* Bi at the Σ5 symmetric tilt grain boundary with [001] tilt axis and (210) GB plane in bcc Mo, areal solute density 1/0.89 nm⁻²: RPBE (remark: the same calculation in r2SCAN missed its lab check) segregation energy at the most stable site, relative to a substitutional site in bulk Mo (negative = favorable segregation) -1.43 eV
* Si at the coincidence interface of Mo(110) with two sheets of graphene, one solute atom per 1.12 nm², matched at 16:22 surface cells, rotated by 6.2°, graphene strained by -0.1% and -2.6%: r2SCAN+rVV10 (remark: not checked against measurements; an idealized interface, with no sites tried inside the graphene) segregation energy at the most stable site, relative to a substitutional site in bulk Mo (negative = favorable segregation) -1.11 eV